Calculated properties

Calculations on hexagonal Pd5Ca (P6/mmm, hexagonal) with DFT-r2SCAN yield a c-axis resistivity–mean free path product of 6.596 10⁻¹⁶ Ω m².
With DFT-r2SCAN, we obtain for rock-salt scandium arsenide (biaxially strained by +1.2% in the (001) plane) a c-axis resistivity–mean free path product of 54.28 10⁻¹⁶ Ω m², a strain energy of 4.045 meV/atom and a half-trace of the in-plane stress tensor (compression negative) of 2.533 GPa.
Calculations on tetragonal WTaGe4 (P4/mmm, tetragonal) with DFT-r2SCAN yield a c-axis resistivity–mean free path product of 45.19 10⁻¹⁶ Ω m².
With DFT-r2SCAN, we obtain for ReGa2 (P63/mmc) a c-axis resistivity–mean free path product of 20.83 10⁻¹⁶ Ω m².
Calculations on Ta2TiCN2 (P-6m2) with DFT-r2SCAN yield a c-axis resistivity–mean free path product of 13.99 10⁻¹⁶ Ω m².
With DFT-r2SCAN, we obtain for trigonal Ga3Pt2 (P-3m1, trigonal) (biaxially strained by +0.75% in the (0001) plane) a c-axis resistivity–mean free path product of 22.48 10⁻¹⁶ Ω m², a strain energy of 0.909 meV/atom and a half-trace of the in-plane stress tensor (compression negative) of 1.196 GPa.
Calculations on trigonal Li2F (P-3m1, trigonal) with DFT-r2SCAN yield a c-axis resistivity–mean free path product of 292.6 10⁻¹⁶ Ω m².
Calculations on trigonal Zr2HfC3 (P-3m1, trigonal) (at the lattice parameters of HfTa2C3) with DFT-PBEsol yield a c-axis resistivity–mean free path product of 27.43 10⁻¹⁶ Ω m².
Calculations on Zr2Ni (I4/mcm) with DFT-r2SCAN yield a c-axis resistivity–mean free path product of 17.57 10⁻¹⁶ Ω m².
With DFT-PBEsol, we obtain for trigonal Ga2Al2Sr (P-3m1, trigonal) a c-axis resistivity–mean free path product of 19.40 10⁻¹⁶ Ω m².
With DFT-r2SCAN, we obtain for AuCu3-type In3Y (biaxially strained by -1.5% in the (001) plane) a c-axis resistivity–mean free path product of 12.34 10⁻¹⁶ Ω m², a strain energy of 4.919 meV/atom and a half-trace of the in-plane stress tensor (compression negative) of -2.086 GPa.
With DFT-PBEsol, we obtain for tetragonal TaGeSi (P4/nmm, tetragonal) a c-axis resistivity–mean free path product of 17.03 10⁻¹⁶ Ω m².
Calculations on trigonal Al3CuIr (P3m1, trigonal) with DFT-PBEsol yield a c-axis resistivity–mean free path product of 27.45 10⁻¹⁶ Ω m².
With DFT-PBEsol, we obtain for Hf2Ge (I4/mcm) (+1.5% biaxial strain in the (001) plane) a c-axis resistivity–mean free path product of 10.36 10⁻¹⁶ Ω m² and a half-trace of the in-plane stress tensor (compression negative) of 4.106 GPa.
Calculations on L11 PtCu (R-3m) with DFT (LDA) yield a c-axis resistivity–mean free path product of 14.23 10⁻¹⁶ Ω m².
With vdW-DF-cx, we obtain for hexagonal aluminum diboride (P6/mmm, hexagonal) a c-axis resistivity–mean free path product of 6.787 10⁻¹⁶ Ω m².
Calculations on trigonal Al3CuPt (P3m1, trigonal) (at the lattice parameters of CoCuAl3) with DFT-PBEsol yield a c-axis resistivity–mean free path product of 17.65 10⁻¹⁶ Ω m².
With DFT-r2SCAN, we obtain for hcp titanium (at p = 3 GPa) a c-axis resistivity–mean free path product of 10.26 10⁻¹⁶ Ω m².
With DFT-PBEsol, we obtain for CuAl2-type In2Ag a c-axis resistivity–mean free path product of 10.18 10⁻¹⁶ Ω m².
Calculations on rock-salt titanium monocarbide (Fm-3m, cubic) (biaxially strained by +0.8% in the (001) plane) with DFT-r2SCAN yield a c-axis resistivity–mean free path product of 23.75 10⁻¹⁶ Ω m², a strain energy of 2.316 meV/atom and a half-trace of the in-plane stress tensor (compression negative) of 4.529 GPa.
Calculations on L12 Ni3Ge (Pm-3m) (+2.4% uniaxial strain along [111], other dimensions held) with DFT-PBEsol yield a c-axis resistivity–mean free path product of 27.89 10⁻¹⁶ Ω m², a strain energy of 7.058 meV/atom and a tension-positive uniaxial stress of 8.264 GPa.
Calculations on tetragonal Ti2ZrN3 (I4/mmm, tetragonal) with DFT-PBEsol yield a c-axis resistivity–mean free path product of 15.46 10⁻¹⁶ Ω m².
With BLYP, we obtain for hexagonal PtLi (P-6m2, hexagonal) a c-axis resistivity–mean free path product of 39.31 10⁻¹⁶ Ω m².
With AM05, we obtain for L10 CuNi a c-axis resistivity–mean free path product of 8.859 10⁻¹⁶ Ω m².